DFT-r2SCAN gives TaIrO4 in P-42_1m a volumetric mass density of 10.69 g/cm3, an energy above the convex hull of competing phases of 84 meV/atom and a cohesive energy per atom of 6.48 eV per atom.

DFT-r2SCAN gives AlHf3LiC4 in R3m a volumetric mass density of 9.84 g/cm3, an energy above the convex hull of competing phases of 102 meV/atom, a cohesive energy per atom of 6.81 eV per atom and a density of states at the Fermi energy of 0.14 per eV per atom.

r2SCAN+rVV10 with the gap of HSE06, with independent particles predicts that Hg4As6O11 in C2/c (gap: HSE06, wavelength: 225, period: 100, width: 30, height: 150) has a film n at 225 nm of 2.45 and a k (film, λ = 225 nm) of 1.03.

r2SCAN+U+rVV10 gives TiV2Cl6 in P-31m a stabilization energy of the lowest collinear or noncollinear state relative to the ferromagnet of 36 meV per magnetic atom.

DFT-r2SCAN gives GaZnPS in R3m a G of 47 GPa and an E-modulus of 118 GPa.

r2SCAN+rVV10 predicts that Li8N6O20 in C2/c has a ΔEf of -1.13 eV per atom.

phonons alone in r2SCAN, at 300 K predicts that Zr3N2 in R-3m (spin-orbit: if heavy) has a resistivity due to phonon scattering at room temperature, calculated with the r2SCAN functional and any correction for spin-orbit interaction of 58.56 μΩ·cm and a r2SCAN electron mean free path at room temperature, including any spin-orbit correction of 4.5 nm.

r2SCAN+rVV10 gives Pb4Te3S in R-3m a volumetric mass density of 8.07 g/cm3, an energy above the convex hull of competing phases of 17 meV/atom and a cohesive energy per atom of 3.39 eV per atom.

Boltzmann equation in PET-MAD, on a structure that the potential relaxed and DFT didn't predicts that ZnLiGeO2N in C222 (temperature: 300) has a mean LTC at room temperature (phonon Boltzmann equation, machine-learned force field) of 24.71 W m-1 K-1, a phonon thermal conductivity in the direction of highest conductivity at room temperature from Boltzmann transport calculations with an ML potential of 32.38 W m-1 K-1, a κL along the lowest-κ direction at room temperature (MLIP, BTE) of 10.85 W m-1 K-1, a κph anisotropy ratio (max/min, 300 K, MLFF + BTE) of 2.98, a κL,avg (300 K, isotopically pure, BTE, MLIP) of 26.62 W m-1 K-1 and a mean relative phonon linewidth at room temperature (BTE, machine-learning potential) of 0.67 %.

r2SCAN+rVV10 gives Ba2C3 in C2/m a volumetric mass density of 5.08 g/cm3 and a cohesive energy per atom of 5.67 eV per atom.

derived from AMSET without the carriers' screening of phonons (r2SCAN's bands fitted to HSE06's, with spin-orbit coupling), and from the phonons' Boltzmann equation (r2SCAN+rVV10) gives MgPo in P6_3/mmc (temperature: 900, bands: hse06, carriers: electrons, doping: 19) a dimensionless figure of merit at 900 K, optimised over electron concentration, with the phonon thermal conductivity scaled from 300 K of 0.73.

DFT-r2SCAN gives NiSc2As2 in P6_3mc (no spin) a ΔEf of -1.28 eV per atom.